ZrPdAs$_{2}$, (100)-oriented slab, about 8 Å thick (on the ordered crystal's own axes), with Zn for the outermost Pd / HSE06 hybrid DFT / theoretical band gap E$_{g}$ 0.00 eV
Rh$_{5}$Sc$_{2}$B$_{2}$Ge (P4/mbm), substitutional Ti impurity at the Sc site (TiSc), 1 in 8 / DFT (PBEsol) / substitution energy E$_{sub}$ 0.87 eV
H2CuSeO5 (P-1), neutral O vacancy (site 5 of 5), 36-atom cell / TASK / net spin magnetic moment per cell 3.997 Bohr magnetons / highest spin magnetic moment among all atomic sites 0.735 Bohr magnetons
karrooite (MgTi2O5) (Cmcm), Te substituting for Mg, 1 in 6 / r2SCAN meta-GGA / net spin magnetic moment per cell 2 Bohr magnetons / highest spin magnetic moment among all atomic sites 0.212 Bohr magnetons
Pt$_{3}$Nb (I4/mmm), substitutional Pd impurity at the Pt site (PdPt) (site 1 of 2), 16.7% Pd / vdW-DF3-opt2 / density of states N(E) averaged over approximately E$_{F}$ ± 0.4 eV 0.542 states/eV per atom
K2ThAu2Te4 (C2/m), (010) surface, 9.1 Å film / MS-B86bl (remark: doubtful: it includes the strain energy of another functional's geometry) / surface energy per unit area 0.45 J/m^2
ordered Sr$_{0.5}$Ca$_{0.5}$Ga (Amm2) / PET-OMat-S (machine-learned potential) / minimum optical phonon frequency ω$_{min}$ at the Γ point (imaginary modes negative) 99.03 1/cm
CaNiSi3 (I4mm), neutral Ca vacancy, 25-atom cell / DFT (PBEsol) / density of states N(E) averaged over approximately E$_{F}$ ± 0.4 eV 0.317 states/eV per atom
InIr$_{4}$Ti$_{3}$ (P4/mmm), neutral vacancy on the Ti sublattice (VTi) (site 2 of 3), 32-atom cell, from the pure elements / HSE06 hybrid DFT (remark: doubtful: it includes the strain energy of another functional's geometry) / E$_{form}$ 2.16 eV
Cd5S4Te (I-4m2), (100) surface, 4.2 Å film / r2SCAN meta-GGA / E$_{vac}$ − E$_{CBM}$ 3.68 eV
SnIn$_{2}$TeO$_{8}$ (Cmmm), (010) facet, 10.5 Å film / mTASK / E$_{vac}$ − E$_{CBM}$ 5.01 eV
TlRbI$_{2}$ (R-3m), (10-10) facet, 5.8 Å film / N12-SX (remark: doubtful: it includes the strain energy of another functional's geometry) / surface energy per unit area 0.14 J/m^2
Hf2PdAu3 (P4mm) / MACE-MPA-0 (machine-learned potential) / Hill-averaged shear modulus G$_{H}$ 48.51 GPa / modulus of elasticity (Hill average) 132.9 GPa / C11 183.2 GPa / C12 164.5 GPa / C13 132.3 GPa / C33 344.4 GPa
Ag$_{3}$SbSe$_{3}$ (R-3), substitutional P impurity at the Sb site (PSb), 1 in 4 / HSE06 hybrid DFT / lattice constant a 7.521 Å / c-axis lattice parameter 21.32 Å / ⟨d$_{NN}$⟩ (dopant site, 6-fold coordination) 2.879 Å / relative change in volume per atom 1.260 %
Au$_{2}$Rb$_{2}$SeTe (Amm2), (010) facet, 10.5 Å film / SG4 (remark: doubtful: the cells may differ in a second way, such as a distortion that only some of them made, so their differences needn't come from the stated change) / E$_{vac}$ − E$_{CBM}$ 2.42 eV
RuO2 (P42/mnm), N substituting for O, 1 in 16 / r2SCAN meta-GGA / density of states N(E) averaged over approximately E$_{F}$ ± 0.4 eV 0.594 states/eV per atom
palladium tetrafluoride (Cmce), atomically thin sheet, 2 layers / rVV10 / vacuum work function 9.41 eV
ordered Ta$_{0.25}$Nb$_{0.75}$Ru$_{3}$ (Im-3m) / DFT (PBEsol) / aggregate compressional wave velocity V$_{P}$ 6.364 km s⁻¹ / v$_{t}$ (polycrystal) 3.461 km s⁻¹ / θ$_{D}$ from elastic constants 473.7 K
Pt$_{8}$W (I4/mmm) / r2SCAN meta-GGA / volume 15.3 Å^3/atom
Al$_{9}$Cu$_{2}$Ir (P4/mmm), neutral Al antisite on the Cu site (AlCu), 48-atom cell, from the pure elements / r²SCAN+SOC (remark: doubtful: it includes the strain energy of another functional's geometry) / E$_{form}$ 0.18 eV
AlZr$_{2}$Si$_{2}$ (C2/c), (010) facet, 5.2 Å film / HSE06 hybrid DFT (remark: doubtful: it includes the strain energy of another functional's geometry) / surface energy per unit area 1.80 J/m^2
In$_{3}$CuAg$_{3}$ (P6$_{3}$/mmc), (10-10) facet, 14.4 Å film / rev-vdW-DF2 / vacuum work function 4.22 eV
Y$_{8}$SiSe$_{3}$S$_{4}$ (R-3m), substitutional I impurity at the Se site (ISe), 1 in 6 / DFT-LDA (remark: doubtful: it includes the strain energy of another functional's geometry) / substitution energy E$_{sub}$ 1.92 eV
Pd$_{4}$PtRh, (001)-oriented slab, about 13 Å thick (on the ordered crystal's own axes), with Ag for the outermost Pd / vdW-DF-C09 / vacuum work function 4.61 eV
SnGeSb$_{4}$Te$_{8}$ (Pm) / rVV10 / average interlayer spacing 14.09 Å
AlLa$_{5}$Se$_{8}$ (I-4) / SOGGA11 / theoretical largest energy gap near the Fermi level 0.472 eV / theoretical HOMO-LUMO gap 0.269 eV
NiSnSb (R-3m), (0001) surface, 14.1 Å film / r2SCAN meta-GGA / ⟨d$_{NN}$⟩ 2.673 Å / height difference between the highest and lowest nuclei in the film 12.32 Å / minimum nearest-neighbour distance 2.570 Å
ZnSi$_{2}$O$_{5}$ (Cmcm), (001) facet, 14.6 Å film / DFT (PBEsol) / ionization potential 7.38 eV
AgYBaTe$_{3}$ (Cmcm) / rMS-RPBEl / E$_{form}$ -1.34 eV/atom
GaCu$_{4}$Y$_{5}$ (P4/mmm) / DFT (PBEsol) / volume 20.5 Å^3/atom
Sr4SbBr5 (C2/m), neutral Sr vacancy (next to 4 Br and 2 Sb), 30-atom cell, from the pure elements / HSE06 hybrid DFT / E$_{form}$ 3.92 eV
Ca3Mg4Y2 (P-3m1) / DFT (PBEsol) (remark: without LO-TO splitting) / highest optical phonon frequency at Γ 217 1/cm